DFT results

[r2SCAN] Cd3 La4 Li1 (I4/mmm, No. 139): electrons per atom (filled shells, La 5d) = 2.5, band centre from the Fermi level (filled shells, La 5d) = -1.19 eV, electrons per atom (filled shells, La 4f) = 0.1, band centre from the Fermi level (filled shells, La 4f) = -0.76 eV, electrons per atom (filled shells, Cd 4d) = 9.9, band centre from the Fermi level (filled shells, Cd 4d) = -8.83 eV
[r2SCAN+rVV10] Br4 Hf1 (P2/c, No. 13): electrons per atom (filled shells, Hf 5d) = 2.5, electrons per atom (filled shells, Br 4p) = 5.3, band centre from the valence band top (filled shells, Br 4p) = -1.66 eV
[r2SCAN] Al2 Ga1 Ti9 (P4/mmm, No. 123): electrons per atom (filled shells, Ti 3d) = 3.0, band centre from the Fermi level (filled shells, Ti 3d) = -1.28 eV, electrons per atom (filled shells, Ga 4s) = 1.2, band centre from the Fermi level (filled shells, Ga 4s) = -7.07 eV, electrons per atom (filled shells, Ga 4p) = 2.7, band centre from the Fermi level (filled shells, Ga 4p) = -2.64 eV
[r2SCAN] Cu2 Mn1 S2 Sn1 Te2 (C2, No. 5): electrons per atom (filled shells, Sn 5p) = 2.1, electrons per atom (filled shells, Te 5s) = 1.8, band centre from the valence band top (filled shells, Te 5s) = -11.59 eV, electrons per atom (filled shells, Te 5p) = 4.6, band centre from the valence band top (filled shells, Te 5p) = -3.03 eV, electrons per atom (filled shells, S 3p) = 4.8